Calculated properties

We ran HSE06-D3(BJ)//r2SCAN+rVV10 on the etch step (*N)2SiF2 + HF(g) + H2O(g) → (*N)SiF3 + *NH + H2O(g) (HF breaking the Si-N back bond, with H2O as the proton's relay; once the site has reacted with 1 HF) on amorphous Si3N4 with 4.3 NH2 and 4.3 NH per nm² (at the Si that starts bonded to F at 1.59, F at 1.61, N at 1.73 and N at 1.75 Å, whose 1.73 Å bond breaks, 1.16 nm² cell) (remark: not checked against measurements; one patch of a glass that a learned potential made; one site of one small amorphous model; the surface is metastable, as it has a lower form) and found that its total adsorption energy of the two co-adsorbed reactants (negative for exothermic adsorption) is -1.06 eV and its ΔE_r for the most favorable site identified (isolated reactants → isolated products) is -1.26 eV. We ran RPBE//r2SCAN+rVV10 on the etch step (*O)SiF3 + HCl(g) + H2O(g) → *OH + H2O(g) + SiClF3(g) (HCl breaking the last Si-O back bond, with H2O as the proton's relay; once the site has reacted with 1 HF) on α-quartz SiO2(0001) with 9.7 geminal silanols per nm² (1.44 nm² cell) (remark: not checked against measurements; a proton is already shared or passed in the adsorbed state) and found that its total adsorption energy of the two co-adsorbed reactants (negative for exothermic adsorption) is -0.41 eV. When the etch step (*Si)3SiF + HF(g) + HF(g) → (*Si)2SiF2 + *SiH + HF(g) (HF breaking the Si-Si back bond, with a second HF as the proton's relay) on Si(111), with one H on each top Si atom (1.15 nm² cell) is calculated with ωB97M-V//r2SCAN+rVV10 (remark: not checked against measurements), the total adsorption energy of both molecules before reaction, negative if bound is -0.67 eV, the net reaction energy including product desorption, relative to the separated reactants is -0.65 eV, the energy change from the separated reactants to the products as adsorbed, desorption not included is -0.89 eV and the energy change on desorption of the gaseous product is 0.23 eV. We ran r2SCAN+rVV10 on the etch step *In + *PH + HF(g) + H2O(g) → *In-F + *PH-H + H2O(g) (HF splitting its H-F bond over In and PH, with H2O as the proton's relay) on InP(100)-(2×2), ending in P dimers with one H each (1.39 nm² cell) (remark: not checked against measurements) and found that its total adsorption energy of both molecules before reaction, negative if bound is -1.10 eV, its net reaction energy including product desorption, relative to the separated reactants is -0.66 eV, its energy change from the separated reactants to the products as adsorbed, desorption not included is -1.18 eV and its energy change on desorption of the gaseous product is 0.52 eV.